First-principles data

PBEsol predicts that random substitution of ruthenium by titanium in hexagonal Ru (P6₃/mmc) (defect-to-lattice-site ratio 3.1:100) has a density of states at the Fermi level of 0.79 states/(eV atom).

PBEsol + non-self-consistent spin-orbit coupling on rescaled r²SCAN geometries gives an unsupported nanowire of diameter 0.85 nm with its axis along [21̄1̄0], made of hexagonal Al₃Ir (P6₃/mmc) (16-atom Al₁₂Ir₄ repeat unit) (remark: partly reconstructed from the ideal cut) a density of states at the Fermi level of 0.449 states/(eV atom).

PBEsol + non-self-consistent spin-orbit coupling on rescaled r²SCAN geometries predicts that a suspended (100)-oriented film, 0.69 nm in thickness, of tetragonal NbAs (I4₁md) (4-atomic-layer slab, ordered Cl adsorption on the top side at a coverage of 2.4 × 10¹⁴ atoms/cm²) (remark: a slightly lower magnetic state may exist) has a DOS(EF) normalised by the number of atoms in the conductor of 0.717 states/(eV atom).

PBEsol predicts that random substitution of iridium by fluorine in cubic IrAl (Pm3̄m) (defect-to-lattice-site ratio 6.1:100, corresponding to 12% of the iridium positions) (remark: many defects may have changed form on relaxing; not fully relaxed) has a density of states at the Fermi level of 0.18 states/(eV atom).

LDA on PBEsol geometries predicts that structurally amorphous Ti₆₀C₁₅N₂₅ (melted and then quenched) (remark: some light atoms bonded to each other; not fully relaxed; a learned potential made the glass) has a density of states at the Fermi level of 0.60 states/(eV atom).

PBEsol + non-self-consistent spin-orbit coupling on rescaled r²SCAN geometries predicts that a free-standing 1.14 nm thick (111) film of TaN (Fm-3m) (9 atomic layers, both faces Ta-terminated) has a density of states at the Fermi level of 0.427 states/(eV atom).

PBEsol on rescaled r²SCAN geometries predicts that a suspended (100)-oriented film, 1.1 nm in thickness, of cubic CoSi (P2₁3) (20 atomic planes, top and bottom both Co/Si-terminated, each 0.87 Å from the next Co/Si layer inward as cut, ordered overlayer of 5.2 Cl adatoms per nm² on the upper surface) (remark: functionals differ widely on its moments) has a DOS(EF) normalised by the number of atoms in the conductor of 0.569 states/(eV atom).

r²SCAN on PBEsol geometries gives random substitution of silicon by fluorine in orthorhombic TiSi (Pnma) (defect-to-lattice-site ratio 6.2:100, corresponding to 12% of the silicon positions) (remark: many defects may have changed form on relaxing) a density of states at the Fermi level of 0.44 states/(eV atom).

r²SCAN on PBEsol geometries gives random substitution of silicon by carbon in orthorhombic ZrSi₂ (Cmcm) (defect-to-lattice-site ratio 5.9:100, corresponding to 9% of the silicon positions) a density of states at the Fermi level of 0.23 states/(eV atom).

LDA on PBEsol geometries predicts that random substitution of copper by chlorine in cubic Cu (Fm3̄m) (defect-to-lattice-site ratio 5.8:100) has a density of states at the Fermi level of 0.28 states/(eV atom).

r2SCAN predicts that a suspended (112)-oriented film, 0.66 nm in thickness, of tetragonal NbP (I4₁md) (6-atomic-layer slab, asymmetric termination, ordered F adsorption on the Nb-terminated top side at a coverage of 3.4 × 10¹⁴ atoms/cm²) (remark: magnetic here, unlike the bulk, perhaps spuriously; functionals differ widely on its moments; another spin state competes) has a DOS(EF) normalised by the number of atoms in the conductor of 0.625 states/(eV atom).

PBEsol predicts that random substitution of silicon by argon in orthorhombic TiSi₂ (Fddd) (defect-to-lattice-site ratio 2.9:100, corresponding to 4% of the silicon positions) has a density of states at the Fermi level of 0.35 states/(eV atom).